First-principles data

Si3N4(0001) (β phase, NH2: 6.0 nm⁻², NH: 6.0 nm⁻²), Fe atom (in C4FeO4; bonded to 4 C, and to N of the surface) of the adsorbed product of the step Fe(CO)5 → Fe(CO)4* + CO, coverage = 0.67/nm2 by r²SCAN ΔSCF on r²SCAN+rVV10 geometries (remark: not checked against measurements; the product may have lower forms; less sure, as electrons probably drifted into a level that the hole pulls down; less sure for a transition metal in a compound) => Fe 2p3/2 CLS relative to Fe coordinated to 5 C in an isolated Fe(CO)5 molecule -3.06 eV, final-state effect on the Fe 2p3/2 core-electron binding energy shift from Fe bonded to 5 C in gaseous Fe(CO)5 -1.02 eV